Calculated properties

Compound	Case	Functional	Remark	Oxygen-17 quadrupolar coupling C_Q [MHz]
non-crystalline InGaZnO₄	O atom (bonded to 2 In and 2 Zn; 3.76 Å from the defect) at an O vacancy (charge 0; the missing O was bonded to 1 In, 1 Ga and 1 Zn; nearest metals Ga at 1.8 Å, In at 2.1 Å, Zn at 2.4 Å, Ga at 2.8 Å and Ga at 3.2 Å)	LAK on r2SCAN geometries	such values missed their lab check; a learned potential made the glass; it may ionize in a larger cell	-1.71